According to r2SCAN meta-GGA, Ca₃Rh₂Au (space group P4/mmm) has an interband imaginary permittivity ε″ at 0.5 eV of 58, an interband imaginary permittivity ε″ at 0.75 eV of 66, an interband imaginary permittivity ε″ at 1 eV of 33, an interband imaginary permittivity ε″ at 1.25 eV of 24, an interband imaginary permittivity ε″ at 1.5 eV of 19 and an interband imaginary permittivity ε″ at 2 eV of 11. According to r2SCAN meta-GGA, SrCuAgGe₂ (space group I-4m2) has an interband imaginary permittivity ε″ at 3 eV of 14 and an interband imaginary permittivity ε″ at 5 eV of 7.1. According to r2SCAN meta-GGA, BaPdAuGe₂ (space group P4/nmm) has an interband imaginary permittivity ε″ at 3 eV of 6.1 and an interband imaginary permittivity ε″ at 5 eV of 6.7. According to r2SCAN meta-GGA, La₂IrZn₃Ga₄ (space group P-4m2) has an interband imaginary permittivity ε″ at 0.5 eV of 61, an interband imaginary permittivity ε″ at 0.75 eV of 39, an interband imaginary permittivity ε″ at 1 eV of 35, an interband imaginary permittivity ε″ at 1.25 eV of 27, an interband imaginary permittivity ε″ at 1.5 eV of 27 and an interband imaginary permittivity ε″ at 2 eV of 19. At the r2SCAN meta-GGA level, Ca₂RuRh₃Si₄ (space group P-4m2) shows an interband imaginary permittivity ε″ at 0.5 eV of 33, an interband imaginary permittivity ε″ at 0.75 eV of 31, an interband imaginary permittivity ε″ at 1 eV of 24, an interband imaginary permittivity ε″ at 1.25 eV of 17, an interband imaginary permittivity ε″ at 1.5 eV of 15 and an interband imaginary permittivity ε″ at 2 eV of 16. At the r2SCAN meta-GGA level, ZrBe₅ (space group P6/mmm) shows an interband imaginary permittivity ε″ at 3 eV of 16 and an interband imaginary permittivity ε″ at 5 eV of 7.1. At the r2SCAN meta-GGA level, Mo₂Rh (space group I4/mmm) shows an interband imaginary permittivity ε″ at 3 eV of 33 and an interband imaginary permittivity ε″ at 5 eV of 12. According to r2SCAN meta-GGA, HfAu₃ (space group Pmmn) has an interband imaginary permittivity ε″ at 0.5 eV of 40, an interband imaginary permittivity ε″ at 0.75 eV of 34, an interband imaginary permittivity ε″ at 1 eV of 22, an interband imaginary permittivity ε″ at 1.25 eV of 24, an interband imaginary permittivity ε″ at 1.5 eV of 21 and an interband imaginary permittivity ε″ at 2 eV of 15. At the r2SCAN meta-GGA level, Mg₃Ni₂Zn (space group Fd-3m) shows an interband imaginary permittivity ε″ at 3 eV of 13 and an interband imaginary permittivity ε″ at 5 eV of 3.4. According to r2SCAN+rVV10, NiCoTe4 (space group C2/m) has an interband imaginary permittivity ε″ at 0.5 eV of 34, an interband imaginary permittivity ε″ at 0.75 eV of 33, an interband imaginary permittivity ε″ at 1 eV of 28, an interband imaginary permittivity ε″ at 1.25 eV of 28, an interband imaginary permittivity ε″ at 1.5 eV of 28 and an interband imaginary permittivity ε″ at 2 eV of 21. According to r2SCAN meta-GGA, Mn₃Al (space group Fm-3m) has an interband imaginary permittivity ε″ at 3 eV of 13 and an interband imaginary permittivity ε″ at 5 eV of 9.6. At the r2SCAN meta-GGA level, NbWSi4 (space group C2/m) shows an interband imaginary permittivity ε″ at 0.5 eV of 18, an interband imaginary permittivity ε″ at 0.75 eV of 19, an interband imaginary permittivity ε″ at 1 eV of 15, an interband imaginary permittivity ε″ at 1.25 eV of 9.5, an interband imaginary permittivity ε″ at 1.5 eV of 9.2 and an interband imaginary permittivity ε″ at 2 eV of 10. At the r2SCAN meta-GGA level, Sc₂Co₃Al₉ (space group Cmcm) shows an interband imaginary permittivity ε″ at 3 eV of 20 and an interband imaginary permittivity ε″ at 5 eV of 11. At the r2SCAN meta-GGA level, NbRhAs₂ (space group Pnma) shows an interband imaginary permittivity ε″ at 0.5 eV of 62, an interband imaginary permittivity ε″ at 0.75 eV of 40, an interband imaginary permittivity ε″ at 1 eV of 31, an interband imaginary permittivity ε″ at 1.25 eV of 20, an interband imaginary permittivity ε″ at 1.5 eV of 18 and an interband imaginary permittivity ε″ at 2 eV of 18. According to r2SCAN meta-GGA, La₃PdN (space group Pnma) has an interband imaginary permittivity ε″ at 3 eV of 6.5 and an interband imaginary permittivity ε″ at 5 eV of 6.9. According to r2SCAN meta-GGA, Ag3Te (space group I4/mmm) has an interband imaginary permittivity ε″ at 3 eV of 12 and an interband imaginary permittivity ε″ at 5 eV of 6.7.